Simulation summary

Q: What does r²SCAN+D4 give for SbF5 [C2/m, no. 12]?
A: The ρ_calc is 4.27 g cm⁻³.